DFT results

We ran GGA-PBE on CdLi2SiTe4 [I-4] and found that its lowest ω_opt(Γ) (< 0 if imaginary) is 39.51 cm-1 and its average ε∞ is 6.802.
When Ta2RuFePb4O12 [I4/mmm] is calculated with r²SCAN, the electronic density of states near the Fermi level (within about 0.4 eV) is 0.119 states/eV per atom, the spin polarisation near the Fermi level is -96.13 % and the maximum site-projected spin moment is 3.736 Bohr magnetons.
We ran DFT-LDA on Al2NiTa [I-4m2] (+2% [110] uniaxial strain) and found that its electronic density of states near the Fermi level (within about 0.2 eV) is 0.750 states/eV per atom, its average Fermi velocity is 3.145 10⁵ m/s and its strain energy Es is 4.118 meV atom⁻¹.
We ran r²SCAN on CrCoCuF6 [P42nm] and found that its maximum site-projected spin moment is 3.080 Bohr magnetons.
We ran HSE on TaAlSr4O8 [C2/m] and found that its theoretical lowest direct bandgap is 4.627 eV.
When ordered WS1.25Se0.75 [P3m1] (-3% biaxial strain parallel to (0001), zero out-of-plane strain) is calculated with GGA-PBE, the average electron effective mass is 0.43 mₑ.
When a sheet of Bi2Se2Te (-1% biaxial strain in its plane) is calculated with DFT-LDA, the lowest ω_opt(Γ) (< 0 if imaginary) is 44.06 cm-1.
When a sheet of BN (biaxial strain ε∥ = +1.5%) is calculated with GGA-PBEsol, the average nearest-neighbour interatomic distance is 1.468 Å, the vertical distance between the top and bottom atoms is 0.000 Å, the smallest first-neighbour distance of boron is 1.468 Å and the maximum distance from B to its first-shell neighbors is 1.468 Å.
When CuAgO [Cmcm] (+3% equibiaxial strain in (100)) is calculated with PET-OMat-S (machine-learned potential), the strain energy Es is 3.454 meV atom⁻¹ and the mean in-plane stress σ∥ (positive = tensile) is 1.069 GPa.
We ran GGA-PBE on Ni2B [I4/mcm] and found that its electronic density of states near the Fermi level (within about 0.2 eV) is 0.629 states/eV per atom.
We ran GGA-PBEsol on PtPdZn2 [Pmmm] (-2% biaxial strain in the (001) plane) and found that its a is 2.788 Å, its b lattice parameter is 3.352 Å, its c-axis length is 5.810 Å, its density is 13.22 g/cm³, its average nearest-neighbour interatomic distance is 2.618 Å and its smallest first-neighbour distance of platinum is 2.622 Å.
When Bi4AsO4I [C2/m] is calculated with GGA-PBEsol, the compression modulus is 63 GPa.
We ran r²SCAN on ReCr6Ca4O16 [C2] and found that its maximum site-projected spin moment is 3.560 Bohr magnetons.
When AlFeBi2O6 [R3] (-1.5% [0001] uniaxial strain) is calculated with GGA-PBEsol (remark: not the ground state; doubtful), the theoretical band gap is 0.72 eV.
When Al3CoWTi [Amm2] is calculated with GGA-PBEsol, the formation energy per atom is -0.23 eV/atom.
When ordered Mg0.8Zn0.2O [C2/m] is calculated with GGA-PBEsol, the directionally averaged hole effective mass (harmonic mean) is 1.206 mₑ.